the mean of r2SCAN and BEEF-vdW predicts that oxygen on a monolayer of Ag on Au(111) has a O adsorption energy at 1/4 ML of -0.447 eV, a O adsorption energy from 1/4 to 1/2 ML of 0.542 eV, a O adsorption energy from 1/2 to 1 ML of 1.53 eV, a change in work function at 1/4 ML of 1.1 eV, a upright O vibration at 1/4 ML of 378 cm⁻¹ and an energy of swapping the top two layers under oxygen of 0.026 eV/atom.

r2SCAN (our DFT code, four layers) gives oxygen on Re(0001) at -2% strain a O adsorption energy at 1/4 ML of -3.67 eV, a O adsorption energy from 1/4 to 1/2 ML of -3.59 eV, a change in work function at 1/4 ML of 0.027 eV and a upright O vibration at 1/4 ML of 558 cm⁻¹.

the mean of r2SCAN and BEEF-vdW gives oxygen on Mo(110) a O adsorption energy at 1/4 ML of -4.27 eV, a O adsorption energy from 1/4 to 1/2 ML of -3.96 eV, a O adsorption energy from 1/2 to 1 ML of -3.42 eV, a change in work function at 1/4 ML of 0.05 eV, a upright O vibration at 1/4 ML of 478 cm⁻¹ and an energy of swapping the top two layers under oxygen of 0.00 eV/atom.

the mean of r2SCAN and BEEF-vdW predicts that O on Ti(0001) under +2% strain has a O adsorption energy at 1/4 ML of -6.12 eV, a O adsorption energy from 1/4 to 1/2 ML of -5.84 eV, a O adsorption energy from 1/2 to 1 ML of -5.08 eV, a change in work function at 1/4 ML of -0.18 eV, a upright O vibration at 1/4 ML of 458 cm⁻¹ and an energy of swapping the top two layers under oxygen of 0.00 eV/atom.

PET-MAD (a learned potential) gives oxygen adsorbed on -2%-strained Re(0001) with a subsurface Ir layer a O adsorption energy at 1/4 ML of -4.22 eV, a O adsorption energy from 1/4 to 1/2 ML of -4.22 eV, a O adsorption energy from 1/2 to 1 ML of -3.81 eV and a upright O vibration at 1/4 ML of 527 cm⁻¹.

PET-MAD (a learned potential) gives O on Pt(111) under -1% strain a O adsorption energy at 1/4 ML of -2.03 eV, a O adsorption energy from 1/4 to 1/2 ML of -1.28 eV, a O adsorption energy from 1/2 to 1 ML of -0.0467 eV and a upright O vibration at 1/4 ML of 463 cm⁻¹.

the mean of r2SCAN and BEEF-vdW gives O on Al(111) under -4.8% strain a O adsorption energy at 1/4 ML of -4.36 eV, a O adsorption energy from 1/4 to 1/2 ML of -4.33 eV, a O adsorption energy from 1/2 to 1 ML of -4.58 eV, a change in work function at 1/4 ML of 0.07 eV, a upright O vibration at 1/4 ML of 428 cm⁻¹ and an energy of swapping the top two layers under oxygen of 0.00 eV/atom.

PET-MAD (a learned potential) gives oxygen on a monolayer of Al on Ti(0001) a O adsorption energy at 1/4 ML of -5.41 eV, a O adsorption energy from 1/4 to 1/2 ML of -5.64 eV, a O adsorption energy from 1/2 to 1 ML of -6.33 eV and a upright O vibration at 1/4 ML of 323 cm⁻¹.

PET-MAD (a learned potential) gives oxygen adsorbed on +4%-strained Ru(0001) with a subsurface Ir layer a O adsorption energy at 1/4 ML of -3.93 eV, a O adsorption energy from 1/4 to 1/2 ML of -3.52 eV, a O adsorption energy from 1/2 to 1 ML of -2.72 eV and a upright O vibration at 1/4 ML of 484 cm⁻¹.

BEEF-vdW (Quantum ESPRESSO, free layers: 2, layers: 4) gives oxygen on Sc(0001) a O adsorption energy at 1/4 ML of -6.32 eV, a O adsorption energy from 1/4 to 1/2 ML of -6.31 eV, a change in work function at 1/4 ML of 0.14 eV and a upright O vibration at 1/4 ML of 286 cm⁻¹.

PET-MAD (a learned potential) predicts that oxygen on a monolayer of Pt on Ir on Au(111) has a O adsorption energy at 1/4 ML of -2.52 eV, a O adsorption energy from 1/4 to 1/2 ML of -2.03 eV, a O adsorption energy from 1/2 to 1 ML of -1.42 eV and a upright O vibration at 1/4 ML of 387 cm⁻¹.

r2SCAN (our DFT code) gives oxygen on a monolayer of Pt on Au(111) at +2% strain a O adsorption energy at 1/4 ML of -2.04 eV, a O adsorption energy from 1/4 to 1/2 ML of -1.36 eV, a O adsorption energy from 1/2 to 1 ML of 0.155 eV, a change in work function at 1/4 ML of -0.03 eV and a upright O vibration at 1/4 ML of 382 cm⁻¹.